DD-r2SCAN gives an O-on-C substitution complexed with an O-on-C substitution in 3C-silicon carbide (most favourable atomic arrangement for each defect charge) (remark: not checked against measurements) a relaxation volume (charge +2, Fermi level at the valence band top) of 0.9 Å³, a relaxation volume (charge +2, Fermi level at the conduction band bottom) of 0.3 Å³, a slope of the formation energy with tensile biaxial strain in the (001) plane (charge +2, Fermi level at the valence band top, minimum over orientations) of -79 meV/%, a slope of the formation energy with tensile biaxial strain in the (001) plane (charge +2, Fermi level at the valence band top, maximum over orientations) of 102 meV/%, a slope of the formation energy with tensile strain under uniaxial stress along [110] (charge +2, Fermi level at the valence band top, minimum over orientations) of -191 meV/% and a slope of the formation energy with tensile strain under uniaxial stress along [110] (charge +2, Fermi level at the valence band top, maximum over orientations) of 107 meV/%.

DD-r2SCAN predicts that a N-on-O substitution complexed with a N-on-O substitution in monoclinic gallium(III) oxide (most favourable atomic arrangement for each defect charge) (remark: the pair may not be bound; not checked against measurements) has a relaxation volume (charge -2, Fermi level at the valence band top) of 7.9 Å³, a relaxation volume (charge -2, Fermi level at the conduction band bottom) of -6.5 Å³, a slope of the formation energy with tensile biaxial strain in the (001) plane (charge -2, Fermi level at the valence band top) of -162 meV/% and a slope of the formation energy with tensile strain under uniaxial stress along [100] (charge -2, Fermi level at the valence band top) of -58 meV/%.

DFT-r2SCAN predicts that interstitial F in anatase (titanium dioxide) (lowest-energy state along the hop path) (remark: a rival form or path lies close; not checked against measurements) has a relaxation volume (charge +1, Fermi level at the valence band top) of 5.2 Å³ and a relaxation volume (charge +1, Fermi level at the conduction band bottom) of 4.6 Å³.

DFT-r2SCAN gives diffusion of interstitial O in titanium aluminum nitride (TiAlN2) [I4_1/amd] (in its equilibrium configuration O kicks out a host N and occupies its site, at the rate-limiting transition state for 3D diffusion, O coordinated by 1 N and 1 Al, host N displaced off-lattice) (remark: rough, from a coarse k-mesh) a relaxation volume of 11.2 Å³.

DD-r2SCAN gives a substitutional B dopant complexed with a substitutional P dopant in germanium (Ge) (most favourable atomic arrangement for each defect charge) a relaxation volume (charge 0) of -27.2 Å³, a slope of the formation energy with tensile biaxial strain in the (001) plane (charge 0) of 163 meV/%, a slope of the formation energy with tensile strain under uniaxial stress along [110] (charge 0, minimum over orientations) of 78 meV/% and a slope of the formation energy with tensile strain under uniaxial stress along [110] (charge 0, maximum over orientations) of 82 meV/%.

DFT-r2SCAN gives a substitutional Ir dopant in tantalum (Ta) [Im-3m] (remark: the same calculation in PBEsol missed its lab check) a relaxation volume of -5.6 Å³, a slope of the formation energy with tensile biaxial strain in the (110) plane of 67 meV/% and a slope of the formation energy with tensile strain under uniaxial stress along [100] of 17 meV/%.

DFT-r2SCAN predicts that a Mg-on-Zr substitution in monoclinic zirconium dioxide (most favourable atomic arrangement for each defect charge) (remark: not checked against measurements) has a relaxation volume (charge -2, Fermi level at the valence band top) of 2.2 Å³, a relaxation volume (charge -2, Fermi level at the conduction band bottom) of 1.9 Å³, a slope of the formation energy with tensile biaxial strain in the (001) plane (charge -2, Fermi level at the valence band top) of -47 meV/% and a slope of the formation energy with tensile strain under uniaxial stress along [100] (charge -2, Fermi level at the valence band top) of -82 meV/%.

DFT-r2SCAN predicts that Sn on Hf's site in monoclinic HfO2 [P21/c] (in its lowest form at each charge) (remark: not checked against measurements) has a relaxation volume (charge -2, Fermi level at the valence band top) of 16.2 Å³, a relaxation volume (charge -2, Fermi level at the conduction band bottom) of 14.5 Å³, a slope of the formation energy with tensile biaxial strain in the (001) plane (charge -2, Fermi level at the valence band top) of -273 meV/% and a slope of the formation energy with tensile strain under uniaxial stress along [100] (charge -2, Fermi level at the valence band top) of -169 meV/%.

DFT-HSE06 gives an Al-on-Ga substitution complexed with interstitial F in IGZO (InGaZnO4) [P2/m] (cation-ordered supercell, global-minimum configuration found per charge state) (remark: not checked against measurements) a relaxation volume (charge -1, Fermi level at the valence band top) of 3.4 Å³, a relaxation volume (charge -1, Fermi level at the conduction band bottom) of -0.3 Å³, a slope of the formation energy with tensile biaxial strain in the (001) plane (charge -1, Fermi level at the valence band top) of -205 meV/% and a slope of the formation energy with tensile strain under uniaxial stress along [100] (charge -1, Fermi level at the valence band top) of -37 meV/%.

DFT-r2SCAN predicts that interstitial N in Mo [Im-3m] (most stable site, N next to 6 Mo) (remark: rough, from a coarse k-mesh) has a relaxation volume of 7.4 Å³.

DFT-PBEsol gives interstitial Cr in aluminum nitride (AlN) (lowest-energy state along the hop path) (remark: not checked against measurements) a relaxation volume (charge 0) of 7.4 Å³.

DFT-PBEsol gives In on Al's site in θ-CuAl2 [I4/mcm] (remark: not checked against measurements) a relaxation volume of 7.3 Å³, a slope of the formation energy with tensile biaxial strain in the (001) plane of -68 meV/% and a slope of the formation energy with tensile strain under uniaxial stress along [100] of -22 meV/%.

DD-r2SCAN gives interstitial Pt in silicon (Si) (most favourable atomic arrangement for each defect charge) a relaxation volume (charge +1, Fermi level at the valence band top) of 14.9 Å³, a relaxation volume (charge +1, Fermi level at the conduction band bottom) of 12.1 Å³, a slope of the formation energy with tensile biaxial strain in the (001) plane (charge +1, Fermi level at the valence band top, minimum over orientations) of -132 meV/%, a slope of the formation energy with tensile biaxial strain in the (001) plane (charge +1, Fermi level at the valence band top, maximum over orientations) of -84 meV/%, a slope of the formation energy with tensile strain under uniaxial stress along [110] (charge +1, Fermi level at the valence band top, minimum over orientations) of -70 meV/% and a slope of the formation energy with tensile strain under uniaxial stress along [110] (charge +1, Fermi level at the valence band top, maximum over orientations) of -19 meV/%.

DFT-r2SCAN predicts that a Tc-on-Si substitution in alpha-quartz silica [P3_221] (most favourable atomic arrangement for each defect charge) (remark: not checked against measurements) has a relaxation volume (charge -1, Fermi level at the valence band top) of 30.3 Å³ and a relaxation volume (charge -1, Fermi level at the conduction band bottom) of 15.4 Å³.

DFT-PBEsol gives interstitial Ge in α-Al2O3 [R-3c] (in the lowest form on its migration path) (remark: not checked against measurements) a relaxation volume (charge 0) of 30.4 Å³.

DFT-r2SCAN gives a W-on-Hf substitution complexed with a native O interstitial in ordered Hf0.5Zr0.5O2 [Pc] (chemically ordered alloy, most stable configuration at every charge state) (remark: not checked against measurements) a relaxation volume (charge 0) of 5.3 Å³, a slope of the formation energy with tensile biaxial strain in the (001) plane (charge 0) of -87 meV/% and a slope of the formation energy with tensile strain under uniaxial stress along [100] (charge 0) of -67 meV/%.